At the PBE level, fcc titanium (111) (19.0 Å film) shows a mean NN distance of 2.843 Å, a film thickness (nucleus to nucleus) of 16.40 Å and a closest atom–atom distance of 2.781 Å.